Q: What does rev-vdW-DF2 give for HI adsorbed on Mo(110) precovered with 1.8 CH2CHCHCH2 per nm² (1.12 nm² cell) (remark: the layer has a lower arrangement that the search missed)?
A: The shortest I-Mo distance (adsorbate I, surface Mo) is 2.82 Å and the intramolecular I–H bond length of the adsorbed species is 1.80 Å.

Q: What does rev-vdW-DF2 give for SiFI3 adsorbed on the Si-terminated Mo5Si3(110) surface?
A: The shortest I-Mo distance (adsorbate I, surface Mo) is 2.83 Å, the intramolecular F–Si bond length of the adsorbed species is 1.61 Å and the longest Si-I bond length in the adsorbate is 2.67 Å.